- MoNbSi6Ti in P2, neutral vacant niobium site (VNb), periodic cell with 36 atoms: r2SCAN meta-GGA mean outward shift of the defect site's first shell of neighbours -0.071 Å, largest shift of a host atom 0.158 Å
- AlMg3Pt2 in Fd-3m, neutral vacant magnesium site (VMg), periodic cell with 24 atoms: DFT (PBEsol) mean outward shift of the defect site's first shell of neighbours -0.029 Å, largest shift of a host atom 0.087 Å
- Ge3C in P3m1, neutral C vacancy (site 1 of 2), 32-atom cell: DFT (PBEsol) mean outward shift of the defect site's first shell of neighbours -0.167 Å, largest shift of a host atom 0.559 Å
- ordered Mg0.5Zn0.5WO4 in P2, neutral vacant tungsten site (VW) (site 2 of 2), periodic cell with 24 atoms: DFT (PBE) mean outward shift of the defect site's first shell of neighbours 0.204 Å, largest shift of a host atom 0.364 Å
- ordered In0.75Al0.25N in R3m, neutral aluminum-on-indium antisite (AlIn) (site 3 of 3), periodic cell with 32 atoms: DFT (PBE) mean outward shift of the defect site's first shell of neighbours -0.197 Å, largest shift of a host atom 0.233 Å
- ordered In0.5Ga0.5N in P3m1, neutral gallium-on-indium antisite (GaIn) (site 3 of 3), periodic cell with 36 atoms: DFT (PBEsol) mean outward shift of the defect site's first shell of neighbours -0.162 Å, largest shift of a host atom 0.194 Å
- CaPSY in Pmmm, neutral vacant yttrium site (VY), -1.6% biaxial strain in the (100) plane of the ordered structure, 32-atom supercell: DFT (PBEsol) mean outward shift of the defect site's first shell of neighbours 0.075 Å, largest shift of a host atom 0.097 Å
- Mo3N4Ti in P-6m2, neutral vacant molybdenum site (VMo) (site 1 of 2), biaxial ε∥ = +1.5% on (0001), 32 atoms/cell: DFT (PBE) mean outward shift of the defect site's first shell of neighbours 0.049 Å, largest shift of a host atom 0.176 Å
- PPbSY in P4/mmm, neutral sulfur-on-phosphorus antisite (SP), periodic cell with 32 atoms: DFT (PBEsol) mean outward shift of the defect site's first shell of neighbours 0.054 Å, largest shift of a host atom 0.095 Å
- Bi2GeTe4 in R3m, neutral germanium-on-bismuth antisite (GeBi) (site 2 of 2), periodic cell with 28 atoms: r²SCAN+rVV10 mean outward shift of the defect site's first shell of neighbours -0.096 Å, largest shift of a host atom 0.258 Å
- LuSe2Tl in R-3m, neutral vacant selenium site (VSe), periodic cell with 28 atoms: r2SCAN meta-GGA mean outward shift of the defect site's first shell of neighbours 0.155 Å, largest shift of a host atom 0.416 Å
- HfN4Si2 in Pm, neutral vacant nitrogen site (VN) (site 8 of 8), periodic cell with 28 atoms: DFT-LDA mean outward shift of the defect site's first shell of neighbours -0.033 Å, largest shift of a host atom 0.141 Å
- CuInY2 in P4/mmm, neutral vacant copper site (VCu), periodic cell with 32 atoms: r2SCAN meta-GGA mean outward shift of the defect site's first shell of neighbours 0.051 Å, largest shift of a host atom 0.062 Å
- Zn2TeSe in P-4m2, neutral Zn-on-Te antisite, 32-atom cell: DFT (PBEsol) mean outward shift of the defect site's first shell of neighbours -0.211 Å, largest shift of a host atom 0.656 Å
- WMoGe2Si2 in P4mm, neutral Mo vacancy, 24-atom cell: r2SCAN meta-GGA mean outward shift of the defect site's first shell of neighbours -0.029 Å, largest shift of a host atom 0.065 Å
- ordered MoTe0.75S1.25 in P1, neutral tellurium-on-sulfur antisite (TeS) (site 5 of 5), periodic cell with 24 atoms: r²SCAN+D3(BJ) mean outward shift of the defect site's first shell of neighbours 0.079 Å, largest shift of a host atom 0.150 Å